Simulation summary

formula & system & method & remark & ⁷¹Ga QCC (C_Q) [MHz] & quadrupolar asymmetry parameter η$_Q$ \\
\hline
amorphous InGaZnO4 of low density (5.24 g/cm³) & Ga atom (bonded to 4 O; 3.97 Å from the defect) at an O vacancy (charge 0; the missing O was bonded to 1 Ga and 3 Zn; nearest metals Ga at 1.6 Å, Zn at 1.7 Å, Zn at 2.5 Å, Zn at 2.6 Å and Zn at 3.7 Å) & r²SCAN & such values missed their lab check; a learned potential made the glass & -12.0 & 0.66 \\